{"compound": "H/Si(100)-(2×1) at one H per dimer atom", "system": "reaction Si-H* + Mo(C6H6)2 → Si-Mo(C6H6)(C6H6·H)*, surface cell area 1.18 nm², p = 10 Pa", "method": "transition-state theory on HSE06-D3(BJ)//r²SCAN+rVV10", "remark": "r2SCAN+rVV10 missed its lab check on sticking probabilities; a lower path may exist; with estimated vibrations", "decadic logarithm of the rate coefficient in s⁻¹ for reaction out of the adsorbed state at 250 °C": -7.2}
{"compound": "monoclinic HfO2", "system": "P substituting for O, lowest formation energy configuration for each q", "method": "DFT-r2SCAN", "remark": "not checked against measurements", "minimum principal component of the elastic dipole tensor, charge state +1, Fermi level at the valence band maximum (positive for expansion) [eV]": 4.1, "middle eigenvalue of the elastic dipole tensor, charge state +1, EF at the valence band maximum (positive for lattice expansion) [eV]": 12.3, "maximum eigenvalue of the elastic dipole tensor Pij for q = +1 and EF = E_VBM (positive = expansive) [eV]": 19.3}
{"compound": "α-quartz SiO2", "system": "Bi substituting for Si, μ_tot(q = 0) = 1 μB, μ_tot(q = -1) = 0 μB", "method": "HISS", "remark": "one vibration describes it poorly; such barriers missed their lab check, and real ones can be far lower", "Marcus barrier height for hole trapping at the defect with charge -1 [eV]": 0.94}
{"compound": "non-crystalline In–Ga–Zn oxide with [In]:[Ga]:[Zn] = 3:1:2", "system": "O atom (bonded to 1 In and 2 Zn; 3.84 Å from the defect) at interstitial H (charge -1; as a hydroxyl; nearest metals Zn at 2.2 Å, In at 2.5 Å, In at 2.7 Å, Ga at 3.3 Å and Ga at 3.3 Å)", "method": "DFT-r2SCAN", "remark": "such values missed their lab check; a learned potential made the glass; the structure isn't a minimum in HSE06; it may ionize in a larger cell; metals trap two of the electrons, and in HSE06 such forms are almost never as stable as charge +1; includes a lasting rearrangement of the glass", "¹⁷O C_Q [MHz]": 2.40, "η (EFG)": 0.66}